DFT results

formula, space group, functional, result
Fe2Pt, Immm, r2SCAN+SOC, MAE/V 1.68 MJ/m³; MCA energy 0.21 meV per magnetic atom; magnetocrystalline anisotropy field μ₀H_A 2.3 T; hardness parameter κ 0.78; upper limit of the energy product 698 kJ/m³
Co2 Ni3 Pt4, No. 12, r2SCAN+SOC, MAE/V 1.94 MJ/m³; MCA energy 0.28 meV per magnetic atom; magnetocrystalline anisotropy field μ₀H_A 6.1 T; hardness parameter κ 1.94; upper limit of the energy product 128 kJ/m³
Co2 Sc1 Zr1, No. 123, r2SCAN+SOC, MAE/V 0.11 MJ/m³; MCA energy 0.021 meV per magnetic atom; magnetocrystalline anisotropy field μ₀H_A 1.2 T
Cr2 Ni9 Rh1, No. 123, r2SCAN+SOC, MAE/V -0.26 MJ/m³; MCA energy -0.025 meV per magnetic atom
Fe6 V5 Zn1, No. 71, r2SCAN+SOC, MAE/V 0.039 MJ/m³; MCA energy 0.0034 meV per magnetic atom
Ni1 Pt3 Rh4, No. 139, r2SCAN+SOC, MAE/V 1.44 MJ/m³; MCA energy 1.0 meV per magnetic atom; magnetocrystalline anisotropy field μ₀H_A 8.4 T; hardness parameter κ 3.12; upper limit of the energy product 37 kJ/m³
Ag1 Pt9 V2, No. 123, r2SCAN+SOC, MAE/V 3.47 MJ/m³; MCA energy 2.0 meV per magnetic atom
TiNi15Al4, P4/mmm, r2SCAN+SOC, MAE/V 0.0043 MJ/m³; MCA energy 0.0004 meV per magnetic atom
MnCo3Zn2, Cmmm, r2SCAN+SOC, MAE/V 0.16 MJ/m³; MCA energy 0.017 meV per magnetic atom; magnetocrystalline anisotropy field μ₀H_A 0.32 T; hardness parameter κ 0.36; upper limit of the energy product 230 kJ/m³
Hf4Co, I4/m, r2SCAN+SOC, MAE/V 0.41 MJ/m³; MCA energy 0.25 meV per magnetic atom
Co4 Y1 Zn8, No. 139, r2SCAN+SOC, MAE/V 0.35 MJ/m³; MCA energy 0.10 meV per magnetic atom; magnetocrystalline anisotropy field μ₀H_A 2.5 T; hardness parameter κ 1.84; upper limit of the energy product 26 kJ/m³
Fe8 Sn1 Zr3, No. 160, r2SCAN+SOC, MAE/V -0.32 MJ/m³; MCA energy -0.045 meV per magnetic atom